When In2O3 (Ia-3) is measured, the electron affinity is 4.45 eV. We ran HSE06@PBE on Rh2O3(II)-type In2O3(010) (5.6 Å thick film) and found that its electron affinity is 5.70 eV.
We ran revPBE on InGaP2(11-20) (P3m1) (6.1 Å thick film) and found that its electron affinity is 4.27 eV.
When a sheet of WMoSe4 (C2/m) (N = 2 layers) is calculated with LDA, the electron affinity is 4.16 eV.
Experimentally, HfO2 (phase not stated) has an electron affinity of 2.5 eV. We ran GGA-PBE on tetragonal HfO2(100) (5.3 Å thick film) and found that its electron affinity is 2.21 eV.
We ran LDA on the (010) surface of Sb4Se3Te3 (C2/m) (4.2 Å film) and found that its electron affinity is 3.96 eV.
When the (10-11) surface of GaAlO3 (R-3) (16.1 Å film) is calculated with optB88-vdW, the electron affinity is 4.52 eV.
We ran RPBE on the (11-20) surface of Zn2SSe (R3m) (5.8 Å film) and found that its electron affinity is 3.31 eV.
We ran GGA-PBEsol on Hg2PBr(11-20) (R3m) (8.6 Å thick film) and found that its electron affinity is 4.13 eV.
When AgBiO2(010) (C2/m) (7.1 Å thick film) is calculated with GGA-PBEsol, the electron affinity is 3.20 eV.
When the (100) surface of CsNa2BO3 (Pmmn) (5.9 Å film) is calculated with PBE+D3(BJ), the electron affinity is 1.12 eV.
When In2PAs(11-20) (R3m) (4.3 Å thick film) is calculated with r²SCAN, the electron affinity is 3.49 eV.
When the (010) surface of Al2AsN (Cm) (5.4 Å film) is calculated with LDA, the electron affinity is 3.76 eV.
We ran GGA-PBEsol on the (001) surface of perovskite BaZrS3 (Pnma) (3.5 Å film) and found that its electron affinity is 4.08 eV.
We ran PBE0@PBE on MgCdZnTe3(11-20) (P3m1) (4.5 Å thick film) and found that its electron affinity is 2.74 eV.
When a sheet of Bi2Te2Se is calculated with TPSS, the electron affinity is 4.62 eV.
We ran PBE+U on CdZnO2(100) (Pmn21) (10.2 Å thick film) and found that its electron affinity is 4.98 eV.
We ran r²SCAN on a sheet of Sn3S2Se4 (R3) (N = 2 layers) (remark: doubtful) and found that its electron affinity is 5.43 eV.
Measurements on PbSe (Fm-3m) find an electron affinity of 4.2 eV. We ran WC on rocksalt PbSe(001) (Fm-3m) (18.5 Å thick film) and found that its electron affinity is 3.82 eV.
When ZnS (zincblende, F-43m) is measured, the electron affinity is 3.9 eV. We ran HSE06@PBE on ZnS(001) (P42/mnm) (11.4 Å thick film) and found that its electron affinity is 3.29 eV.
When the (11-20) surface of In2AsSb (P3m1) (6.7 Å film) is calculated with RPBE, the electron affinity is 4.12 eV.
We ran PBE0@PBE on a sheet of SnGeSeTe (Pmc21) (N = 2 layers) (remark: doubtful) and found that its electron affinity is 3.12 eV.
When a (110) film of AlAs (ca. 14 Å thick, outermost arsenic exchanged for antimony) is calculated with GGA-PBE, the electron affinity is 4.43 eV.
When HfMoN2O2(110) (C2/m) (7.5 Å thick film) is calculated with HSE06@PBE, the electron affinity is 4.19 eV.
When MgCd2Te3(010) (Imm2) (13.7 Å thick film) is calculated with r2SCAN+rVV10, the electron affinity is 3.74 eV.